DFT results

| Formula | Symmetry | Method | Remark | Average Au-site bond length (2 nearest neighbors) [Å] |
|---|---|---|---|---|
| Au2MgSiO4 | C2/m | DFT (r2SCAN) | - | 2.105 |
| CsRbAuSb | P21/m | DFT (r2SCAN) | - | 2.655 |
| Au2CrInO4 | C2/m | DFT (PBEsol) | not the ground state | 2.044 |
| AuAlSe2O8 | C2/m | DFT (r2SCAN) | - | 2.033 |